First-principles data

| Formula | Symmetry | System | Method | Net moment [μB/atom] |
|---|---|---|---|---|
| L10 NiFe | P4/mmm, no. 123 | (101)-oriented surface, 10.1 Å thick layer | GGA-PBEsol | 1.64 |